We ran r²SCAN on GeS₃Y₄ [R3̄m] and found that its crystallographic density Dx is 4.86 g/cc, its decomposition energy (negative if stable) is 61 meV/atom, its cohesive energy per atom is 5.63 eV atom⁻¹ and its electronic density of states at the Fermi level N(EF) is 0.26 per eV per atom. When GaMn₇N₂ [P4/mmm] is calculated with r²SCAN, the crystallographic density Dx is 6.43 g/cc, the decomposition energy (negative if stable) is 3 meV/atom, the cohesive energy per atom is 3.86 eV atom⁻¹ and the electronic density of states at the Fermi level N(EF) is 0.45 per eV per atom. When nickel orthosilicate [Fd3̄m] is calculated with HSE06, the total magnetic moment per atom is 0.0 Bohr magnetons per atom. We ran diffusion Monte Carlo on cohesion (with LDA's fixed nodes, against r²SCAN+rVV10) on ordered BeTe₀.₅Se₀.₅ [I4̄2d] and found that its ΔE_coh (DMC − DFT) is -0.23 eV atom⁻¹. We ran r²SCAN+rVV10 on K₂NaSb [Cmcm] and found that its total magnetic moment per atom is 0.0 Bohr magnetons per atom. When F₂Mg₃O₄Si [Pnma] is calculated with diffusion Monte Carlo on cohesion (with LDA's fixed nodes), the E_coh (DMC) is 5.61 eV atom⁻¹. We ran r²SCAN on AgInTe₃Zn [C222] and found that its G is 17 GPa and its Young modulus is 45 GPa. We ran r²SCAN on CuGa₃Hf₃ [C2/m] and found that its formation enthalpy is -0.5 eV atom⁻¹. We ran a learned potential, quasi-harmonic to first order, on a structure that the potential relaxed and DFT didn't on C₂GaSnV₄ [P6̄m2] and found that its axial thermal expansivity (1/c)(dc/dT) at 300 K from an ML potential is 10.0 ppm/K. We ran r²SCAN on the (013) surface plane of MoTaV [Imma] and found that its WF is 4.2 eV. We ran r²SCAN on Au₂CaCd₅ [Immm] and found that its atomic volume is 22 Å^3/atom. When Y4Ga2O9 [P21/c] is calculated with G0W0 with spin-orbit coupling, the calculated bandgap is 6.0 eV. When the (112) surface plane of CuGaMn [Imma] is calculated with r²SCAN, the surface formation energy is 1.4 J m⁻². We ran r²SCAN on the (100) surface plane of calcium ferrite-type strontium indate and found that its ionization potential (IP) is 3.8 eV. When Au₃LaSr [Cmcm] is calculated with r²SCAN, the G is 20 GPa and the Young modulus is 53 GPa. We ran r²SCAN on delta-chromium and found that its G is 124 GPa and its Young modulus is 323 GPa. Experiment gives Cr (bcc, Im-3m) a shear modulus of 115.3 GPa and a Young's modulus of 290 GPa (293 K). When the (001) surface of HoTiO3Cl [C2/m] is calculated with r²SCAN+rVV10 (remark: 4f levels left out), the ionization potential (IP) is 7.8 eV. We ran HSE06, without spin-orbit coupling on BeSiP2 [I-42d] (light: lamp, lifetime: 1, gap: HSE06, bands: semilocal) and found that its calculated energy gap of the cell's light-absorbing material is 1.87 eV. We ran PBEsol+DMFT at 600 K with a fixed double counting on Ca₅Cu₆O₁₂ [P2/c] (double counting: fixed, bands: pbesol, kelvin: 600) and found that its magnetic-ion share of the DMFT DOS at the gap edge where that share is smaller (0 if gapless or if a wide band sets the gap) is 0.00 %. When pyrochlore iridate Y₂Ir₂O₇ (no spin) is calculated with r²SCAN, the crystallographic density Dx is 8.55 g/cc, the cohesive energy per atom is 6.15 eV atom⁻¹ and the electronic density of states at the Fermi level N(EF) is 0.576 per eV per atom. We ran r²SCAN+rVV10 on B₂C₃Th₃ [Cmmm] and found that its calculated bandgap is 0.0 eV. We ran r²SCAN on Ca₂N₂Zn [I4/mmm] and found that its total magnetic moment per atom is 0.0 Bohr magnetons per atom. We ran r²SCAN on LuNTi₂ [Cmmm] and found that its total magnetic moment per atom is 0.0 Bohr magnetons per atom. We ran r²SCAN+U with spin-orbit coupling on iron(III) niobate [I4₁md] and found that its angle of spin canting is 0.00 ° and its weak ferromagnetic moment per magnetic atom is 0.000 μ_B.